Computed values

Within DFT-HSE06, monoclinic Cu₂SiSe₃ (P2₁/c) is found to have a theoretical bandgap energy of 2.0 eV.